r2SCAN+rVV10 run on Ge (001) (2×1 phase, Cl-capped elsewhere), gain peak (mostly the antisymmetric Si-H stretch of SiH3 bonded to Ge) in the infrared difference spectrum (after less before, reacting groups only, field normal to the surface, 20 cm-1 line width) of the step SiH4(g) → SiH3* + H* (at the two atoms of one dimer (bare Ge and bare Ge)), supercell cross-section 2.6 nm² (remark: not checked against measurements; the product may have lower forms) finished: IR band strength gained per cell, quoted for a single line with the same peak height = 1.2 km/mol
LAK on r2SCAN geometries run on Ti-substituted Si₃Ge (P-4m2, 6.25% of Ge atoms replaced, dopant density 7.5×10²⁰ cm⁻³), ordered alloy supercell, periodic charge-neutral doping, pristine r2SCAN lattice constants, SOC not included (remark: not checked against measurements) finished: mean energy of the Ti d level in the valence band (above the valence band edge) = -0.73 eV, bottom of the Ti d level in the valence band (above the valence band edge) = -0.98 eV, top of the Ti d level in the valence band (above the valence band edge) = -0.24 eV, filling of the Ti d level in the valence band = 100 %, share on Ti of the Ti d level in the valence band = 28 %
DD-r2SCAN run on alpha-alumina (R-3c), Ge_Al, total magnetic moment 1 μB for q = -2 and 0 μB for q = -3 (remark: one charge is never the lowest (negative U)) finished: ΔQ in the one-dimensional configuration coordinate diagram (-2/-3) = 3.62 amu^½ Å, largest atomic displacement between the -2 and -3 charge states = 0.62 Å
HISS run on interstitial O in a non-crystalline In-Ga-Zn mixed oxide (In:Ga:Zn = 1:3:6 by moles of metal), at the position where it settles into a peroxide moiety at charge 0, one O bridging Zn atoms at 1.96 and 1.98 Å, the other bridging Zn atoms at 2.01 and 2.07 Å (remark: a learned potential made the glass; not checked against measurements, and a related check on crystals missed; a single hole may be bound too weakly; one site in one model) finished: E_CBM - E(−1/−2) = 2.07 eV, E(−1/−2) - E_VBM = 1.55 eV
r2SCAN on r2SCAN+rVV10 geometries run on hydrogenated amorphous silicon carbide (a-SiC:H, 42 at.% H, Si₄₀C₄₄H₆₀ cell), reaction Si-C + CH3OH → Si-OCH3 + H-C of one molecule with one Si-C bond, a single bond of length 1.88 Å selected for low TS energy, target Si bound to 4 C, departing C bound to 4 Si at 85°, 119° and 137° from the bond (remark: barely checked against measurements; the glass is a bond-switching model; other bonds change too; probably about 0.2 eV too low, to judge by coupled cluster on molecules; the attacked bond doesn't fully break) finished: E(TS) − E(free molecule) − E(empty glass) = 1.52 eV, energy barrier relative to the most stable pre-reaction complex at the bond = 1.41 eV
r2SCAN+rVV10 run on clean Si₀.₇₅Ge₀.₂₅(001)-(2×1) strained to Si (−1.0%), reaction Sn (adatom) + Si (top layer) → Sn (top layer) + Si (adatom) (an adatom's exchange into the top layer), periodic surface cell, 2.36 nm² (remark: not checked against measurements; one random arrangement of the alloy) finished: reaction energy ΔE = 0.22 eV
r2SCAN meta-GGA run on amorphous In-Ga oxide (In:Ga = 1:5), Ga atom (bonded to 5 O; to 4 O without the defect; 2.75 Å from the defect) at interstitial H (charge -1; as a hydroxyl; nearest metals Ga at 2.6 Å, Ga at 2.7 Å, Ga at 2.8 Å, Ga at 2.9 Å and Ga at 3.0 Å) (remark: such values missed their lab check; a learned potential made the glass; metals trap two of the electrons, and in HSE06 such forms are almost never as stable as charge +1; includes a lasting rearrangement of the glass) finished: ⁷¹Ga C_Q = -21.4 MHz, electric field gradient asymmetry parameter = 0.70
LAK on r2SCAN geometries run on amorphous InGaZnO4 (cooled at 270 K/ps), O atom (neighbours In at 2.06 Å (which has 4 O), In at 2.09 Å (6 O), Zn at 2.14 Å (5 O); 3.47 Å from the defect) at an O vacancy with one H 3.0 Å away (charge 0; as H on metal; the missing O was bonded to 1 In, 1 Ga and 1 Zn; the metals nearest to the vacant site are Zn at 1.7 Å, In at 2.1 Å, Ga at 2.5 Å, Zn at 3.2 Å and Zn at 3.5 Å) (remark: a learned potential made the glass; this form is never the stable one in HSE06) finished: Ns↑ − Ns↓ in the atom's PAW sphere = 0.008 electrons, np↑ − np↓ within the atomic PAW sphere = 0.118 electrons
r2SCAN+rVV10 run on CoCp2 adsorbed on bare AlN(10-10), intact molecule, surface coverage 1.08 nm^-2 (remark: partly dissociated, with a bond stretched by over 18%; at best metastable, as a reacted form is lower in r2SCAN+rVV10) finished: d_min(Co_ads-Al_surf) = 2.75 Å, d_min(C_ads-N_surf) = 1.55 Å, largest-magnitude change in Co-C bond length on adsorption (signed) = 2.103 Å, largest change in C-C bond length on adsorption = 0.142 Å
r2SCAN+rVV10 run on β-Si₃N₄(0001) covered with NH₂ (6.0 nm⁻²) and NH (6.0 nm⁻²), gain peak (mostly the N-H stretch of hydrogen-bonded NH2 bonded to Hf and Si; the lower in wavenumber of 2 such) in the infrared difference spectrum (after less before, reacting groups only, field normal to the surface, 20 cm-1 line width) of the step N-HfCl3* + NH3 → N-HfCl2(NH2)* + HCl (earlier: HfCl4 binds at N-H and loses Cl as HCl), supercell cross-section 1.5 nm² (remark: such values missed their lab check in r2SCAN+rVV10; the product may have lower forms) finished: harmonic frequency = 3194 cm⁻¹
G0W0@ωB97X-D3(BJ)//ωB97X-D3(BJ) run on gaseous Si(nPr)Cl, name: chloro(propyl)silicon finished: BE of occupied level 1 (levels counted from the highest, degeneracies grouped) = 8.8 eV, BE of occupied level 2 (levels counted from the highest, degeneracies grouped) = 11.7 eV, BE of occupied level 3 (levels counted from the highest, degeneracies grouped) = 12.0 eV, BE of occupied level 4 (levels counted from the highest, degeneracies grouped) = 12.7 eV, BE of occupied level 5 (levels counted from the highest, degeneracies grouped) = 13.4 eV, BE of occupied level 6 (levels counted from the highest, degeneracies grouped) = 14.4 eV
LAK on r2SCAN geometries run on amorphous InGaZnO_x (In/Ga/Zn molar ratio 2/3/1), O atom (bonded to 3 In; to 3 In and 1 Zn without the defect; 2.33 Å from the defect) at an O vacancy (charge +2; the missing O was bonded to 4 In; nearest metals In at 2.0 Å, In at 2.3 Å, In at 2.3 Å, In at 2.4 Å and Ga at 3.8 Å) (remark: such values missed their lab check; a learned potential made the glass; includes a lasting rearrangement of the glass) finished: C_Q(¹⁷O) = 4.59 MHz
HSE06 on r2SCAN geometries run on amorphous In-Ga-Zn oxide (In:Ga:Zn = 4:1:1), O atom (bonded to 3 In and 1 Zn at 1.94 to 2.22 Å), defect-free, quenched sample 5 (remark: such values missed their lab check; a learned potential made the glass; the sign means little, as η is near 1) finished: C_Q(¹⁷O) = 1.41 MHz
r2SCAN+rVV10 with PBEsol's Born charges and ε∞ run on perovskite SrZrO₃ with 1 Zr replaced by Ga and 1 O by F in a supercell of 8 formula units, lowest-energy configuration found, zero stress, space group P1, pseudocubic axes a ≤ b ≤ c, single-domain response at 0 K and constant strain (remark: not checked against measurements; the cell is polar, so this may be a frozen ferroelectric's response) finished: large-signal εr (E ∥ c, ±1 MV/cm) = 34.3, ΔPc at 1 MV/cm (E ∥ c, stiffer sense) = 2.94 μC/cm2, dielectric energy density at 1 MV/cm along the stiffer of the ±c directions = 1.46 J/cm³, P(1 MV/cm) − P(0) along c in the softer sense = 2.95 μC/cm2, stored energy density at 1 MV/cm along c (softer field polarity) = 1.48 J/cm³
HSE06 ΔSCF on r2SCAN+rVV10 geometries run on fluorinated monoclinic HfO2(001), with 7.6 bridging F per nm², Cl atom (bonded to Ti; Cl-Ti 2.17 Å) of intact adsorbed TiCl4, coverage 0.95 per nm² (remark: not checked against measurements; one of several forms of this termination; the surface is metastable, as it has a lower form) finished: Cl 2p3/2 core-level shift (CLS) from the line of Cl bound to Ti in gas-phase TiCl₄ = -1.20 eV
r2SCAN on r2SCAN+rVV10 geometries run on F/Si(100)-(2×1) (1 ML, one F per dimer atom), O atom (in O2Ru; bonded to Ru, and to Si of the surface) of reacted RuO4 (split into O2Ru (on Si) and 2 × O (on Si)), adsorbate coverage of 0.85 per nm² (remark: other products may be lower; less sure, as electrons probably drifted into a level that the hole pulls down) finished: final-state partial charge on O from Bader analysis, including the charge of the core hole = -0.76 e, Bader electrons gained by the adsorbate upon core-hole creation (overestimates the charge transfer) = 0.60